Computed values

Calculations on the reaction Ag(PMe3)2* + Cl* → Ag vacancy + AgCl(PMe3)2(g) at a top Ag atom (originally bonded to 4 Cl) on AgCl(100) facet (A = 1.81 nm² per surface cell) with ωB97M-V//r2SCAN+rVV10 (remark: not checked against measurements; a state is an ion pair, not a neutral adsorbed molecule; a state may be metastable; the whole slab distorted, so it may not be the real surface) yield a desorption energy of the etch product of 2.69 eV.
With RPBE on r2SCAN geometries, we obtain for substitutional Mg on the Cu site at the maximum of the generalized stacking fault energy (GSFE) curve for 1/6[11-2] slip on the (111) plane in Cu (copper) in Fm-3m, cubic (remark: not checked against measurements) a segregation energy (on the site nearest the fault plane, negative if bound) of -0.064 eV.
With r²SCAN, we obtain for an In atom (bonded to 6 O; 2.88 Å from the defect) at interstitial H (charge +1; as a hydroxyl; nearest metals In at 2.4 Å, In at 2.7 Å, Zn at 2.8 Å, Ga at 2.8 Å and In at 2.9 Å) in glassy InGaZnO4 (remark: such values missed their lab check, which had only other elements; a learned potential made the glass; the sign means little, as η is near 1) a quadrupole coupling C_Q of ¹¹⁵In of -203 MHz and a field-gradient asymmetry η of 1.
Calculations on Bi substituting for Rh at the (111) coherent twin boundary in Rh (rhodium) in Fm-3m, cubic with r²SCAN (remark: not checked against measurements) yield a segregation energy (on the site nearest the fault plane, negative if bound) of -0.036 eV and a segregation energy (on the lowest site near the fault, negative if bound) of -0.047 eV.
With PBE0-D3(BJ)//ωB97X-D3(BJ), we obtain for gaseous ZnMe2(NHMe2) (name: (dimethylamine)dimethylzinc) (remark: not checked against measurements) a vertical ionization energy of 8.32 eV and an adiabatic ionization energy of 7.41 eV.
Calculations on the gas-phase dissociative ionization e⁻ + GaMe2(SiH3) → GaMe2 + SiH3⁺ + 2 e⁻ with ωB97M-V//ωB97X-D3(BJ) (remark: not checked against measurements) yield a thermochemical threshold energy at 0 K of 10.94 eV.
With r2SCAN+rVV10, we obtain for the reaction MoOCl4 → MoOCl3* + Cl* at a full inhibitor layer of aniline (bound by aniline → C6H6N* + ½ H2; 2.0 per nm²), less one molecule per cell, on clean W(110) surface (slab cell with a surface area of 1.48 nm²) (remark: not checked against measurements) a transition-state energy (relative to the separated reactants) of -6.69 eV, an activation barrier (from the adsorbed state) of 0.24 eV and a reaction energy (from the separated reactants to the adsorbed products) of -7.31 eV.
With r²SCAN, we obtain for an O atom (bonded to 4 In; 3.99 Å from the defect) at interstitial H (charge +1; as a hydroxyl; nearest metals In at 2.6 Å, In at 2.7 Å, In at 2.9 Å, In at 3.0 Å and In at 3.2 Å) in amorphous In-Zn mixed oxide with a molar In-to-Zn ratio of 5:1 (remark: such values missed their lab check; a learned potential made the glass) a quadrupole coupling C_Q of ¹⁷O of 2.45 MHz and a field-gradient asymmetry η of 0.81.
With HSE06 on r2SCAN geometries, we obtain for a Zn atom (bonded to 4 O; 3.39 Å from the defect) at an O vacancy holding one H (charge +1; as H on metal; the missing O was bonded to 2 In, 1 Ga and 1 Zn; nearest metals In at 2.1 Å, Ga at 2.1 Å, In at 2.2 Å, Zn at 2.4 Å and Zn at 3.4 Å) in amorphous oxide with a metal composition of In:Ga:Zn = 4:1:1 (remark: such values missed their lab check; a learned potential made the glass) a quadrupole coupling C_Q of ⁶⁷Zn of 24.4 MHz.
Calculations on a Zn atom (with a share of the trapped electrons; neighbours O at 1.94, 1.97 and 1.99 Å; nearest metal Ga at 2.49 Å; 2.74 Å from the defect) at interstitial H (charge -1; as a hydroxyl; nearest metals Ga at 2.5 Å, Ga at 2.5 Å, Zn at 2.6 Å, Zn at 2.7 Å and Ga at 3.1 Å) in amorphous Ga-Zn mixed oxide with a molar Ga-to-Zn ratio of 2:1 with LAK ΔSCF on r2SCAN geometries (remark: not checked against measurements; a learned potential made the glass; metals trap two of the electrons, and in HSE06 such forms are almost never as stable as charge +1; includes a lasting rearrangement of the glass; without the cell's charged background, about 0.2 eV higher per unit of positive charge) yield a core-level Zn 2p binding-energy shift (relative to its element's mean in the defect-free film) of 0.09 eV.
With B2GP-PLYP-D3(BJ)//ωB97X-D3(BJ), we obtain for the gas-phase ion-pair formation e⁻ + Ta(NtBu)F2 → Ta(NtBu)F⁺ + F⁻ + e⁻ (remark: not checked against measurements) a thermochemical threshold energy at 0 K of 10.22 eV.
Calculations on Mg substituting for Be in wurtzite beryllium oxide in P63mc, hexagonal (charge state -2, free-carrier scattering neglected, defect concentration 1 × 10²⁰ cm⁻³, directionally averaged) with HSE06 (partly with r2SCAN force constants) + T-matrix and Boltzmann transport (remark: the same calculation in r2SCAN missed its lab check on dopants that give free carriers; the defect's scattering is probably a little low) yield a reduction of the lattice thermal conductivity at 300 K of 76 % and an added thermal resistivity at 300 K of 8.2 m K/kW.
Calculations on the Ir(111) surface carrying 3.9 adsorbed iodine atoms per nm², with no termination before adsorption (A = 0.76 nm² per surface cell) with r2SCAN+rVV10 yield a number of broken back bonds in the cell of 0.0.
Calculations on Ni2ZrSi2 in I4/mmm, tetragonal ((101)-oriented single crystal, current in the (101) plane at 90° to [010], completely diffuse boundary scattering at the surfaces) with r2SCAN + a Boltzmann size-effect model (remark: not checked against measurements; its bulk resistivity comes from a calculation that missed its lab check) yield a square-wire resistivity at 295 K (5 nm wide) of 22.6 μΩ cm, a square-wire resistivity at 295 K (10 nm wide) of 16.0 μΩ cm and a square-wire resistivity at 295 K (20 nm wide) of 12.7 μΩ cm.
Calculations on a free-standing (110) film of 8 cation layers cut from polar orthorhombic (Pca21) ZrO2 (polar axis c, with 1 × (3 O replaced by 2 N) on each face per 37 Å² cell) with one-shot HSE06 on r2SCAN+rVV10 orbitals and geometries (remark: not checked against measurements; the k-mesh can miss a band edge) yield an electron affinity (from the bulk band edge, mean of both faces) of 1.09 eV.
With r2SCAN+rVV10//rev-vdW-DF2, we obtain for SiF2N(CH3)2 adsorbed on Si-terminated CoSi2(111) (remark: the same calculation in rev-vdW-DF2 missed its lab check) a formation energy (against CH4(g), NH3(g), SiH4(g), HF(g) and H2(g)) of -2.96 eV.
With PBEsol on rescaled r2SCAN geometries (VASP), we obtain for Si_P at the (111) intrinsic stacking fault in InP (indium phosphide) in F-43m, cubic (charge q = -1, vs. the same site in the bulk on the polar fault's lower-energy side) (remark: not checked against measurements; uncertain by about 0.005 eV from the potential step across the fault) a site energy (0.4 Å from the fault's middle towards the anion face, in hexagonal stacking) of 0.029 eV, a site energy (3.0 Å from the fault's middle towards the cation face, in hexagonal stacking) of 0.037 eV and a site energy (3.9 Å from the fault's middle towards the anion face, in cubic stacking) of 0.008 eV.
With ωB97X-D3(BJ), we obtain for gaseous IrCp(C2Me2)⁺ (doublet, cation of: (2-butyne)(cyclopentadienyl)iridium) a shortest Ir-C distance (center to ligand) of 1.961 Å, a longest Ir-C distance (center to ligand) of 2.254 Å and a C2Me2-Ir-Cp angle of 157 degrees.
With r2SCAN-D4//ωB97X-D3(BJ), we obtain for the gas-phase ion-pair formation e⁻ + AgCl → Ag⁺ + Cl⁻ + e⁻ (remark: not checked against measurements) a thermochemical threshold energy at 0 K of 7.40 eV.
Calculations on the reaction O-[C5H15N2Si]* + MoCl5 → O-MoCl4* + [C5H15N2Si]Cl at a full inhibitor layer of tris(dimethylamino)(methyl)silane (bound by SiMe(NMe2)3 + H* → SiC5H15N2* + C2H7N; 1.4 per nm²) on amorphous SiO2 with 4.1×10¹⁴ OH/cm² (slab cell with a surface area of 1.45 nm²) with rev-vdW-DF2//r2SCAN+rVV10 (remark: not checked against measurements; one patch of a glass that a learned potential made; the adsorbed precursor is ionized, so this holds only at about one per cell; the slab has a lower form) yield an activation barrier (from the adsorbed state) of 2.02 eV.
Calculations on the aqueous reaction H2O2 + SiH(OH)2(SiH3) → H2O + Si(OH)3(SiH3) (undissociated molecules at 1 mol/L in pure water, no explicit solvent) with ωB97M-V/C-PCM//B3LYP-D4 (remark: checked against only a few measurements) yield a Gibbs energy of reaction at 25 °C of -446.1 kJ/mol.
With rev-vdW-DF2, we obtain for indiffusion of atomic silicon at the aluminum/nickel-terminated NiAl(110) surface (1.4 Si atoms/nm², from its most stable site on the surface to that 2.15 to 4.3 Å deep) (remark: not checked against measurements) an overall barrier (without zero-point energy) of 3.96 eV, a zero-point correction to the barrier of 0.01 eV and a rate prefactor (300 °C) of 1.7e+12 s⁻¹.
Calculations on Ni–Cl bond scission on electron attachment to gas-phase NiCl giving Ni⁻ and neutral Cl with PBE0-D3(BJ)//ωB97X-D3(BJ) (remark: not checked against measurements; the double hybrid and the other functionals disagree) yield a thermochemical threshold energy at 0 K of 2.74 eV.
With PBE0-D3(BJ), we obtain for the gas-phase reaction RhCp(CO)(PF3) → RhCp(PF3) + CO (remark: not checked against measurements; a ground state's spin is unsure) a bond dissociation enthalpy at 298 K of 248.8 kJ/mol and a reaction entropy at 298 K and 1 bar of 158 J/(mol K).
With r2SCAN on r2SCAN+rVV10 geometries, we obtain for a free-standing (110)-cut membrane of rutile-structured GeO2 (P42/mnm) comprising 2 cationic layers (adsorbate-free) (remark: not checked against measurements) a surface energy (mean of both faces) of 0.96 J/m2, an energy relative to the bulk rutile (P42/mnm) phase of 535.6 meV per cation and a magnitude of the difference between its faces' vacuum levels of 0.00 eV.
With r2SCAN with HSE06 band edges, we obtain for Ti substituting for Cd in zinc-blende cadmium sulfide (remark: such peaks were too low in GaN; this method missed its lab check on levels) an emission peak if radiative (hole capture at charge +1) of 0.71 eV.
With LC-ωPBE-D3(BJ)/SMD//B3LYP-D4, we obtain for In–As hydrolysis (cluster: In(OH)2(H2O)-AsH2, model for: InAs, reagent and solvent: water) (hydrolysis in pure H₂O, 3 explicit waters in addition to the reactants) (remark: this method missed its lab check; the metal has fewer neighbors than in many solids, so may react far more easily than its film; the metal may hold too few waters; ωB97M-V's barriers on metals are below measured ones) a Gibbs energy barrier at 25 °C (largest rise from the reactants or any minimum reached first) of 79.5 kJ/mol and a log10 of the Eyring rate per bond in s⁻¹ (25 °C, in pure water) of -1.1.
With r2SCAN+rVV10//rev-vdW-DF2, we obtain for the dissociation step *H2 → 2 *H on the (110) facet of RhAl terminated by both Al and Rh (remark: not checked against measurements) a reaction energy (each species adsorbed separately) of -0.49 eV.
Calculations on the reaction Hdmap* → dmap* + H* on Ni/Si-terminated NiSi(010) (axes b < a < c) (Hdmap: 1-dimethylamino-2-propanol, dmap: 1-dimethylamino-2-propoxide) with rev-vdW-DF2 (remark: not checked against measurements) yield a reaction energy (each species adsorbed separately) of -1.28 eV.
With r²SCAN, we obtain for a single water molecule incorporated molecularly or as two hydroxyl groups in amorphous indium gallium zinc oxide (In:Ga:Zn = 1:4:1) (at a site beside a void where it rests at charge 0 as two hydroxyls, with O bonded to Ga at 1.84 Å, Zn at 2.09 Å, and O bonded to In at 2.21 Å, In at 2.26 Å, In at 2.44 Å) (remark: a learned potential made the glass; not checked against measurements, and a related check on crystals missed; one site in one model) an energy as two hydroxyls less that as the whole molecule of -0.85 eV.
Calculations on an isolated neutral Ca–Cs atom pair (state: lowest found, energy reference: free atoms) with scalar-relativistic ωB97M-V (remark: not checked against measurements) yield an interaction energy (2 Å apart) of 8.593 eV, an interaction energy (2.2 Å apart) of 5.057 eV, an interaction energy (2.4 Å apart) of 3.164 eV, an interaction energy (2.6 Å apart) of 2.128 eV, an interaction energy (2.8 Å apart) of 1.516 eV and an interaction energy (3 Å apart) of 1.120 eV.
With ωB97X-D3(BJ), we obtain for gaseous WH6 (name: tungsten hexahydride) a Hirshfeld charge on the W atom of 0.44 e, a least positive Hirshfeld charge on one H atom of -0.10 e and a most positive Hirshfeld charge on one H atom of -0.05 e.